Simulation summary

Crystal  Symmetry  Case  Theory  Remark  Result  measured
La2AsTe  P4/mmm  neutral As-on-Te antisite (As(Te)), 32-atom host supercell  PBEsol  -  average DOS within approximately ±0.4 eV of the Fermi level 0.415 states/eV per atom  -
BiLi3O4  Fmmm  -  DD-r2SCANH  -  calculated band gap 2.95 eV  -
AgZn2BO4  I-42m  (100) surface, 11.8 Å film  r2SCAN  -  surface energy γ 1.52 J/m^2  -
KHSe3  P-1  neutral F interstitial, 30-atom cell  PBEsol  -  calculated widest DOS gap near the Fermi level EF 0.815 eV; calculated HOMO-LUMO gap 0.000 eV  -
tau-MnAl  P4/mmm  Sb substituting for Mn, 1 in 16  r2SCAN+rVV10  -  energy of substitution 2.32 eV  -
Sr4Zn2AlSi5  P-6m2  Hg substituting for Zn, 1 in 6  HSE06  doubtful: the cells may differ in a second way, such as a distortion that only some of them made, so their differences needn't come from the stated change  average DOS within approximately ±0.4 eV of the Fermi level 0.280 states/eV per atom  -
Lu2CsBr7  Cmmm  -  PET-OMat-S (machine-learned potential)  -  cell volume per atom 35.4 A^3/atom  -
LaCu4P3  P4/mmm  -  r2SCAN  -  lattice parameter a 3.877 Å; c 8.399 Å  -
Al5InSb6  Pm  neutral In vacancy (V(In)), 48-atom host supercell  r2SCAN+rVV10  -  calculated widest DOS gap near the Fermi level EF 1.062 eV; calculated HOMO-LUMO gap 0.000 eV  -
Ni2VTa5  P-4m2  -  HSE06  -  calculated band gap 0.00 eV  -
SnGe11  C2  In-for-Ge substitution (In(Ge)) (site 4 of 6), 1/22 substitution  r2SCAN  -  lattice parameter a 8.582 Å; lattice constant b 8.581 Å; c 7.182 Å; average distance from the dopant site to its 4 nearest neighbors 2.706 Å; volume change per atom 1.887 %  -
Mo3TaS4Se4  Pm  ultrathin sheet, number of layers: 2  BEEF-vdW  -  calculated band gap 0.00 eV  -
Ga3InN2As2  P3m1  -  PBEsol  -  calculated HOMO-LUMO gap 0.000 eV  -
HgCd4S4Se (010) surface  Cm  slab thickness = 8.3 Å  HISS  -  calculated minimum direct band gap 2.672 eV  -
Ba3Nb2S7  I4/mmm  neutral S vacancy (site 1 of 3), 24-atom cell  rev-vdW-DF2  doubtful: the average over energy may be far from the value at the Fermi level itself, and can even change the other way  average DOS within approximately ±0.4 eV of the Fermi level 0.491 states/eV per atom  -
IrY2Si2  C2/m  Ge-for-Si substitution (Ge(Si)) (next to 1 Ir, 1 Si and 7 Y), 1/12 substitution  vdW-DF  doubtful: it includes the strain energy of another functional's geometry  energy of substitution -0.02 eV  -
W2TiMoSe8  Pmm2  Bi substituting for Se (next to 1 Mo and 2 W), 1 in 16  HSE12s+SOC  -  average DOS within approximately ±0.4 eV of the Fermi level 0.273 states/eV per atom  -
CoMn2S6  C2/m  -  PBEsol+DMFT  -  max. long-lived d moment (PM state) 3.121 Bohr magnetons; largest unscreened (instantaneous) d-shell local moment 3.369 Bohr magnetons  -
MnCo  Pmma  (100) surface, 11.6 Å film  PBEsol  -  surface energy γ 3.29 J/m^2  -
Pd4PtSe8  R-3m  Mo-for-Pd substitution (Mo(Pd)) (site 1 of 2), 6.25% Mo substitution  r2SCAN  -  average DOS within approximately ±0.4 eV of the Fermi level 0.411 states/eV per atom  -
Hf2ZrN  Cmmm  -  SevenNet-l3i5 (machine-learned potential)  without LO-TO splitting  highest phonon wavenumber at q = 0 (without LO–TO splitting) 539 1/cm  -
D022 TaAl3  I4/mmm  -  r2SCAN  -  lattice parameter a 3.836 Å; c 8.504 Å  a = 5.433 Å (D0_22 type, larger face-centred cell)
cotunnite-type MnF2 (001) surface  -  slab thickness = 6.9 Å  HSEsol  not the ground state  largest local magnetic moment (spin contribution) 4.414 Bohr magnetons  -
Mo9Pt2Ag  P2/m  W substituting for Mo (site 2 of 4), 1 in 18  PET-OMAD-S (machine-learned potential)  -  energy of substitution 0.15 eV  -
In5As2Sb3  Cm  (010) surface, 4.5 Å film  LDA  -  calculated minimum direct band gap 1.439 eV  bulk InAs0.4Sb0.6 (alloy, F-43m): optical gap = 0.1 eV (298 K, approximate composition of gap minimum; may be raised by Moss-Burstein shift, optical absorption)
RuNb2Te4  -  slab cut parallel to the (110) plane, roughly 11 angstroms thick, using the ordered phase's crystallographic axes  r2SCAN  -  workfunction 4.70 eV  -
Ga2CuPd4Sc  P4/mmm  neutral Cu vacancy (V(Cu)), 32-atom host supercell  BEEF-vdW  -  average DOS within approximately ±0.4 eV of the Fermi level 0.523 states/eV per atom  -
Al4GaInSb2As4  Cm  -  GAM  doubtful: the gap is so narrow that the bands may be inverted  average electron effective mass 0.03 m_0  -
TcUC2 (001) surface  Pnma  slab thickness = 5.5 Å  PBEsol+SOC  -  average DOS within approximately ±0.2 eV of the Fermi level 1.567 states/eV per atom  -
Na2ZnO2  P21/c  neutral Na vacancy (site 1 of 2), 40-atom cell  DD-RSH-CAM  doubtful  calculated widest DOS gap near the Fermi level EF 2.462 eV  -
Pt5ScGe  P4/mmm  -  r2SCAN+rVV10  -  cell volume per atom 15.9 A^3/atom  -
TiAu4  I4/m  Al substituting for Au, 6.25% Al  PBEsol  doubtful: the average over energy may be far from the value at the Fermi level itself, and can even change the other way  average DOS within approximately ±0.4 eV of the Fermi level 0.735 states/eV per atom  -